Computed values

According to EAM (force field), Ti₄W₅ (P3̄m1) (remark: without LO-TO splitting) has a maximum zone-center phonon frequency (no LO-TO splitting) of 298 cm⁻¹. At the PBEsol level, GaAlPAs (Pmm2) ((001) biaxial strain, ε = -3%) (remark: without LO-TO splitting) shows a maximum zone-center phonon frequency (no LO-TO splitting) of 434 cm⁻¹.